[r2SCAN+rVV10] amorphous SiO2 surface with 4.1 OH groups per nm², band of the Si-O stretch of OH bonded to Si (mixed with the Si-O stretch of O bonded to Hf and Si; 2 modes per cell) at the reacting site after the step O-H* + O-Hf(C5H5)(NMe2)2* → (O)2Hf(C5H5)(NMe2)* + HNMe2 (earlier: HfCp(NMe2)3 binds at O-H and loses NMe2 as HNMe2), in-plane cell area of 1.5 nm² (remark: one small patch, and a learned potential made the glass; the product may have lower forms): mean bond length ⟨r⟩ of the stretching bonds = 1.608 Å, Cartesian spring constant between the bonded atoms along the internuclear axis = 29.5 eV/Å², contribution of the assigned motion to the band = 67 %